First-principles data

We ran r2SCAN on the Ir-Cu-Al compound Ir2CuAl (P4mm, tetragonal) and found that its electronic density of states near the Fermi level (within about 0.2 eV) is 0.712 states/eV per atom, its average Fermi velocity is 3.703 10⁵ m/s, its direction-averaged ω_p is 5.093 eV, its ħω_p,ab is 5.914 eV, its intraband plasma frequency ω_p (E ∥ c) is 2.807 eV and its ⟨ρλ⟩ (orientational average) is 9.107 10⁻¹⁶ Ω m².
When AlB3P2Sb2 (Cmm2, orthorhombic) is calculated with HSE06 (remark: without LO-TO splitting), the maximum zone-center phonon frequency (no LO-TO splitting) is 653 cm^-1.
We ran r2SCAN on PbCdSnS3 (P3m1) (remark: without LO-TO splitting) and found that its maximum zone-center phonon frequency (no LO-TO splitting) is 249 cm^-1.
We ran r2SCAN on BeCd2ZnS4 (R3m) (+2.4% uniaxial strain along [11-20]) and found that its strain-induced change in total energy is 2.180 meV atom⁻¹ and its σ_uniaxial (tensile > 0) is 1.368 GPa.
When the V-Ni compound V4Ni (C2/m, monoclinic) (fixed V4Rh cell) is calculated with PBEsol, the electronic density of states near the Fermi level (within about 0.2 eV) is 1.394 states/eV per atom.
We ran AK13 on strontium thioaluminate (SrAl2S4) (I422, tetragonal) and found that its calculated direct band gap is 5.398 eV.
We ran HSE06 on the La-Fe-Ni-Au compound La3FeNiAu2 (Cm, monoclinic) (remark: not the ground state) and found that its calculated band gap is 0.0 eV.
We ran CHGNet 0.3.0 (machine-learned potential) on the Mo-W compound Mo4W5 (P-3m1, trigonal) (shear strain of +1.5% between the [1-100] and [0001] directions) and found that its frequency of the lowest Γ-point optical mode (negative values denote imaginary frequencies) is 62.23 cm^-1.
We ran r2SCAN+D3(BJ) on MgCaZn3Te5 (magnesium calcium zinc telluride) (Imm2, orthorhombic) and found that its mean electronic dielectric constant ε_∞ is 6.316 and its directionally averaged long-wavelength refractive index is 2.513.
When Al4SbN3 (Cm) is calculated with r2SCAN (remark: doubtful: the cell and its end members may not have kept one structure), the ΔH_mix relative to AlN (P63mc) and AlSb (P63mc) is 521.2 meV atom⁻¹.
We ran PET-OMat-S (machine-learned potential) on GeSi7 (Cm, monoclinic) and found that its frequency of the lowest Γ-point optical mode (negative values denote imaginary frequencies) is 96.59 cm^-1.
When the Y-Al compound Y3Al (Pm-3m, cubic) is calculated with PBEsol, the electronic density of states near the Fermi level (within about 0.2 eV) is 1.193 states/eV per atom, the average Fermi velocity is 3.031 10⁵ m/s, the direction-averaged ω_p is 3.743 eV and the ⟨ρλ⟩ (orientational average) is 12.59 10⁻¹⁶ Ω m².